With DFT-HSE06, we obtain for MgLi₂Cs₃PSeS (Pmn2₁) a theoretical band gap E_g of 2.44 eV. Calculations on HfCaSr₃O₆ (R3̄c) with DFT-HSE06 yield a theoretical band gap E_g of 5.55 eV. With evGW0, we obtain for AlLiSi₂As₄ (I4̄) a theoretical band gap E_g of 2.10 eV. With r2SCAN+rVV10, we obtain for In₂CaTe₄ (R3̄m) a theoretical band gap E_g of 0.16 eV. With HSE06+D3, we obtain for C₁₂As₄N₁₂F₃₁I (P1) a theoretical band gap E_g of 4.31 eV. With r2SCANh, we obtain for Sr7Pb2Ta2N6 (C2) a theoretical band gap E_g of 0.86 eV. Calculations on Mg₂Pt₂SnO₁₀H₄ (R3̄) with DFT-HSE06 yield a theoretical band gap E_g of 3.87 eV. Calculations on BaCuSi₂O₆ (Han purple) (Pc) with DFT-HSE06 yield a theoretical band gap E_g of 4.24 eV. Calculations on HfGe₃O₈ (P2/c) with G0W0 with spin-orbit coupling yield a theoretical band gap E_g of 5.35 eV. With DFT-HSE06, we obtain for BiPr₇O₈I₈ (P4mm) (remark: 4f levels left out) a theoretical band gap E_g of 4.20 eV. Calculations on Cd₄Ni₄FeMn₂ (P4/mmm) with DFT-r2SCAN yield a theoretical band gap E_g of 0.00 eV. With DFT-HSE06, we obtain for Au₂Zn₃O₆ (Cccm) a theoretical band gap E_g of 2.55 eV.